DFT results

| compound | space group | system | theory | remark | γ$_{surf}$ [J m-2] |
|---|---|---|---|---|---|
| LaHTe | No. 194 | (10-13) facet | r2SCAN+rVV10 | - | 0.95 |
| BaInSiH | No. 156 | (0001) facet | r2SCAN+rVV10 | may be polar | 0.75 |
| Ba$_2$Pd | No. 225 | (1 1 1) facet | r2SCAN+rVV10 | - | 0.44 |
| Pt$_3$Al | No. 225 | (3 1 1) facet | r2SCAN | - | 1.28 |